Computed values

## short-circuited capacitor of (001)-oriented monoclinic Hf0.5Zr0.5O2 (space group P21/c) with (110)-oriented tungsten electrodes, 8 cation planes thick, ordered alloy, clamped to the polar phase's lattice, twofold axis a along the polar phase's long axis, bcc W strained to fit the film, abrupt single-domain model, at the wider of its two interfaces
r2SCAN+rVV10 results
remark: not checked against measurements; the film reconstructed here
density of atomic contacts across the interface between film-side O and electrode-side W: 12.6 per nm²
minimum O(film)–W(electrode) interatomic distance d_min: 2.02 Å
average O(film)–W(electrode) contact distance: 2.20 Å
density of atomic contacts across the interface between film-side Hf and electrode-side W: 13.9 per nm²
minimum Hf(film)–W(electrode) interatomic distance d_min: 2.81 Å
average Hf(film)–W(electrode) contact distance: 3.34 Å